First-principles data

formula, space group, case, functional, "ρph(77 K) from Ziman's formula (r2SCAN, with any SOC correction) [uOhm cm]"
KY4Bi2Te3, "R-3m, rhombohedral", spin-orbit: if heavy, "the Boltzmann equation for a metal (r²SCAN, scaled by Ziman's formula, with PBEsol's spin-orbit correction)", 15.26
Zr5Sn3B, "P6_3/mcm, hexagonal", spin-orbit: if heavy, "the Boltzmann equation for a metal (r²SCAN, scaled by Ziman's formula, with PBEsol's spin-orbit correction)", 9.60
Hf3VB8, "P6/mmm, hexagonal", spin-orbit: if heavy, "the Boltzmann equation for a metal (r²SCAN, scaled by Ziman's formula, with PBEsol's spin-orbit correction)", 1.00
YThN2, I41/amd, spin-orbit: if heavy, "the Boltzmann equation for a metal (r²SCAN, scaled by Ziman's formula, with PBEsol's spin-orbit correction)", 1.06